Calculated properties

formula  symmetry  system  method  result
AuAlS2  R-3m, no. 166  at 300 K  r2SCAN  ω at 50% κph accumulation (100 nm grains) 105 1/cm; ω at 90% κph accumulation (100 nm grains) 243 1/cm
SrHfO3  Cmcm, no. 63  electrons  HSE06 + spin-orbit coupling  maximum power factor divided by relaxation time at 300 K 6.3 ×10¹⁰ W/(m K² s); maximum power factor divided by relaxation time at 600 K 24 ×10¹⁰ W/(m K² s); maximum power factor divided by relaxation time at 900 K 48 ×10¹⁰ W/(m K² s)